crystal, symmetry, system, functional, remark, strain energy per atom [meV atom⁻¹]
BaSrTi2O6, Fm-3m, -1.5% biaxial strain in the (001) plane, DFT (LDA), doubtful, 7.436